Calculations on a random mixed crystal of Ge0.75V0.25S in No. 62 with hybrid DFT (HSE06) (remark: The cell didn't keep the structure that is given, since its atoms moved up to 1.7 Å from their sites and it was strained by 5%, so its values are those of a distorted form) yield a theoretical bandgap of 0.5 eV. Calculations on a random alloy of Cu0.35Ag0.65InTe2 in I-42d with hybrid DFT (HSE06) yield a theoretical bandgap of 1.0 eV.